Computed values

Calculations on interstitial H near the interface of Si3N4 on Si(111) (2.4 Å into the Si from interface 1, bonded to 1 Si at charge +1, bonded to 1 Si at charge -1) with HISS (remark: one site in one model; shallow levels aren't counted) yield a stable defect charge state q from VBM to CBM of Si of 1 e.
With HISS, we obtain for interstitial O near the interfaces of Hf0.5Zr0.5O2 on an interfacial SiO2 layer on Si(001) (6.5 Å into the Si from interface 1, the upper (001) face of Si against SiO2, bonded to 2 Si at charge 0) (remark: one site in one model; shallow levels aren't counted) a stable defect charge state q from VBM to CBM of Si of 0.00 e.
Calculations on missing O atom near the interface of a HfSiO4 film on Si(001) (interface 2: lower (001) Si face in contact with HfSiO4, site 1.2 Å inside a-HfSiO4, coordinated by 1 Hf + 1 Si) with hybrid DFT (HSE06) (remark: one site in one model; shallow levels aren't counted) yield a stable defect charge state q from VBM to CBM of Si of 0.00 e.
With hybrid DFT (HSE06), we obtain for N_Si–H near the SiO2-on-Si(001) interface, model 3 (located in Si, interface 1 at a distance of 7.3 Å) (remark: one site in one model; shallow levels aren't counted; the passivant doesn't stay bonded at the defect) a stable defect charge state q from VBM to CBM of Si of 0.00 e.